Formula, Symmetry, Case, Theory, ΔHf [eV/atom]
MgZn2-type ScRu2, -, -, r2SCAN, -0.4
double perovskite Ba2NiMoO6, Fm-3m, -, r²SCAN+U, -2.5
Ti2MoPb2, P4/mmm, -, r2SCAN, -0.1
tetragonal Pt2B2Xe, "I4/mmm, #139", NM calculation, r²SCAN+rVV10, 0.3
tetragonal Na2SnF6, "P42/mnm, #136", -, r2SCAN, -2.9
orthorhombic Ca2AuN, "Cmcm, #63", -, PBE, -0.8
tetragonal Ni4SnBi, "I4/mmm, #139", -, r2SCAN, -0.1
Cs2Li5Pt10, Amm2, -, r2SCAN, -0.5